Computed values

Q: What does HSE06 on r2SCAN geometries give for an O atom (bonded to 2 In and 1 Ga; to 2 In and 2 Ga without the defect; 2.48 Å from the defect) at an O vacancy (charge +2; the missing O was bonded to 2 In and 1 Zn; nearest metals In at 2.2 Å, In at 2.4 Å, Zn at 2.6 Å, Zn at 3.7 Å and Zn at 3.7 Å) in amorphous InGaZnO4 of low density (5.53 g/cm³) (remark: such values missed their lab check; a learned potential made the glass)?
A: The quadrupole coupling C_Q of ¹⁷O is -5.06 MHz.